tetragonal Hf2RhZn(110) (P4/mmm), thickness t = 11.6 Å / DFT-r2SCAN / E_vac − E_F: 4.20 eV
YLuSc2InN5 (C2) / DFT-PBEsol / formation energy from the elements: -1.54 eV atom⁻¹
LiBaInCl6 (P312), (11-20) surface, 9.9 Å film / DFT-r2SCAN / electron affinity (EA): 3.86 eV
Bi6TeO12 (R-3), Sb substituting for Bi, 1 in 12 / SevenNet-0 (machine-learned potential) / substitutional energy: -0.09 eV
monoclinic Al3B5N5P3 (Cm), neutral vacant Al site (VAl) (site 3 of 3), 32-atom host supercell / HSE06+D3(BJ) / computed largest gap near E_F: 0.865 eV / computed HOMO-LUMO gap: 0.000 eV
Ta15W (Pm-3m), Zr substituting for Ta (site 1 of 4), 1 in 30 / HSEsol / DOS near E_F (about ±0.4 eV): 1.035 states/eV per atom
rhombohedral Ti2AlC (R-3m), neutral vacant Al site (VAl), 28-atom host supercell / r2SCAN+D3(BJ)-ATM / DOS near E_F (about ±0.4 eV): 0.466 states/eV per atom
monoclinic Ca2PtAu(110) (P21/m), thickness t = 10.2 Å / r2SCAN+SOC / DOS near E_F (about ±0.2 eV): 0.372 states/eV per atom
tetragonal Cs4CrSe4 (I-42m) / DFT-r2SCAN / net magnetic moment μ: 0.22 μ_B/atom
rhombohedral TaMo6 (R-3m) / DFT (LDA) / DOS near E_F (about ±0.2 eV): 0.516 states/eV per atom
tetragonal BaCa3Pd (I4mm), neutral Ca antisite on the Ba site (CaBa), supercell size: 25 atoms, reference: pure elements / DFT-HSE06 (remark: doubtful: it includes the strain energy of another functional's geometry) / ΔE_f: -0.01 eV
monoclinic SrAg2Te2(010) (C2/c), thickness t = 8.8 Å / r2SCAN+D3(BJ)-ATM / electron affinity (EA): 2.30 eV